monoclinic C6TaTi5 [C2/m] by r²SCAN => % change in a per 1% change in cell volume 0.34, percent change in lattice parameter b per 1% change in volume 0.33, Δc/c (%) per 1% ΔV/V 0.33
LaRh(BO3)2 [R-3] by r²SCAN => % change in a per 1% change in cell volume 0.18, Δc/c (%) per 1% ΔV/V 0.63